Simulation summary

crystal & symmetry & system & functional & remark & result \\
\hline
HfTiO4 & Cmmm & - & PBEsol & doubtful & lowest optical phonon at the zone centre (negative if imaginary) -152.3 cm⁻¹ \\
NaTiNCl & R3m & - & PET-OMat-S (machine-learned potential) & - & lowest optical phonon at the zone centre (negative if imaginary) 103.3 cm⁻¹ \\
Zr$_{6}$AlSiC$_{4}$ & P$\bar{6}$m2 & - & PET-OMat-S (machine-learned potential) & - & lowest optical phonon at the zone centre (negative if imaginary) 54.93 cm⁻¹ \\
Fe$_{3}$Co$_{4}$Pd$_{5}$ & Pmmm & - & MACE-MPA-0 (machine-learned potential) & - & lowest optical phonon at the zone centre (negative if imaginary) 83.35 cm⁻¹ \\
Pb$_{2}$HfTiO$_{6}$ & Pmm2 & - & r2SCAN & - & lowest optical phonon at the zone centre (negative if imaginary) -28.60 cm⁻¹ \\
double perovskite barium yttrium tantalate & Fm$\bar{3}$m & - & PBE & doubtful & lowest optical phonon at the zone centre (negative if imaginary) -86.23 cm⁻¹ \\
RbKCd$_{2}$F$_{6}$ & Fm$\bar{3}$m & - & PBE & - & lowest optical phonon at the zone centre (negative if imaginary) -80.24 cm⁻¹; mean electronic relative permittivity 2.355; long-wavelength refractive index (mean over directions) 1.535; birefringence (extraordinary less ordinary index) 0.000 \\
Ti$_{2}$SiGe & P$\bar{6}$m2 & - & r2SCAN & - & lowest optical phonon at the zone centre (negative if imaginary) 184.3 cm⁻¹ \\
GaAl3N4 & Pmm2 & - & PBE & - & lowest optical phonon at the zone centre (negative if imaginary) 178.8 cm⁻¹ \\
In2YAlN4 & Cm & - & PBE & - & lowest optical phonon at the zone centre (negative if imaginary) 94.27 cm⁻¹ \\
Ba4PbSn5O15 & P4/mmm & - & MACE-MPA-0 (machine-learned potential) & - & lowest optical phonon at the zone centre (negative if imaginary) -94.37 cm⁻¹ \\
B1 barium sulfide & - & +1% [110] uniaxial strain & PET-OMAD-S (machine-learned potential) & - & lowest optical phonon at the zone centre (negative if imaginary) 139.5 cm⁻¹ \\